* cubic InP (F-43m, No. 216), +2.4% uniaxial strain along [001]: PET-OMat-S+D3(BJ) (machine-learned potential) lowest optical phonon frequency at Γ (imaginary shown as negative) 292.0 1/cm